With PBEsol, we obtain for Y2HfTiN2O4 (C2, monoclinic) a calculated energy band gap of 2.1 eV.
With PET-OMat-S (machine-learned potential), we obtain for Au$_2$MgSc (P4/mmm) a bulk modulus B$_0$ of 85 GPa.
Calculations on CaPb$_2$S$_3$ (P$\bar{3}$m1) with r2SCAN (remark: without LO-TO splitting) yield a highest Γ-point phonon frequency of 268 cm^-1.
With r2SCAN, we obtain for Pd$_6$NbSb (P4/mmm) a ρ$_{ph}$(300 K) in the ab plane of 38.77 μΩ-cm, a phonon-limited electrical resistivity ρ$_c$ at 300 K of 47.06 μΩ-cm, a total EPC strength λ of 0.322 and a mean free path of electrons at 300 K of 4.947 nm.
With MACE-MPA-0 (machine-learned potential), we obtain for ordered W$_2$Si$_{0.25}$Ge$_{0.75}$ (P422) a wavenumber of the lowest-lying optical phonon at the Brillouin zone centre (negative if imaginary) of 44.50 cm^-1.
With LDA, we obtain for TiPb2S3Se3 (P3m1) a density of states within about 0.2 eV of the Fermi energy of 0.277 states/eV per atom.
Calculations on Ca$_3$MgPBiI$_2$ (Pm) with r2SCAN+rVV10 yield a conduction-band effective mass of 0.42 m₀.
With PBEsol, we obtain for LuAg2 (I4/mmm) (remark: without LO-TO splitting) a highest Γ-point phonon frequency of 142 cm^-1.
With PBEsol, we obtain for GaAl3N3As (Amm2) a volume of 13 Å3/atom.
Calculations on HfIrSn (F-43m) with LDA (remark: without LO-TO splitting) yield a highest Γ-point phonon frequency of 162 cm^-1.
With r2SCAN, we obtain for GeSiC (P3m1) a wavenumber of the lowest-lying optical phonon at the Brillouin zone centre (negative if imaginary) of 93.94 cm^-1.
Calculations on InCuZr (P6$_3$mc) with PBEsol (remark: without LO-TO splitting) yield a highest Γ-point phonon frequency of 221 cm^-1.
Calculations on Al$_3$Pt$_2$Y (P6/mmm) with r2SCAN+SOC yield a ΔE$_f$ of -1.1 eV/atom.
With r2SCAN+D3(BJ)-ATM, we obtain for In$_7$NAs$_6$ (R3) a volume of 26 Å3/atom.
With PBEsol, we obtain for BiGaWO6 (P312, trigonal) an elastic stiffness c13 of 97.66 GPa, an elastic stiffness c33 of 165.6 GPa, an elastic stiffness c44 of 66.58 GPa, a Poisson's ratio (Voigt–Reuss–Hill average) of 0.313, an isotropic aggregate V$_P$ of 5.271 km/s and a polycrystalline shear wave velocity of 2.748 km/s.
With GAM, we obtain for KNO2 (C2) (remark: without LO-TO splitting) a highest Γ-point phonon frequency of 1386 cm^-1.
With HSE06, we obtain for TiTa2CN2 (P-3m1) a bulk modulus B$_0$ of 333 GPa.
With HSE06, we obtain for ordered GeS$_{1.5}$Se$_{0.5}$ (Pm) (remark: doubtful: it includes the strain energy of another functional's geometry) a ΔE$_f$ of -0.2 eV/atom.
Calculations on MnCr$_2$Ta (F$\bar{4}$3m) with BEEF-vdW yield a bulk modulus B$_0$ of 238 GPa.
Calculations on Sc$_2$SrO$_4$ (P2$_1$/m) with HSE06 yield a calculated minimum direct energy gap of 5.800 eV.
Calculations on MnCr7 (I4/mmm) with PBEsol (remark: doubtful) yield a magnetic moment per atom of 0.0 μB per atom.
Calculations on Cu$_2$TlKBr$_3$Cl (P1) with PBEsol yield a mean clamped-ion dielectric constant of 4.254 and an isotropically averaged refractive index n(λ → ∞) of 2.062.
Calculations on Rb2TiBr4I2 (C2/m) with PBEsol yield a wavenumber of the lowest-lying optical phonon at the Brillouin zone centre (negative if imaginary) of 12.16 cm^-1.
Calculations on SiTe$_2$ (Ibam) (+1.5% biaxial strain in the (001) plane) with vdW-DF3-opt1 yield a volume of 34 Å3/atom.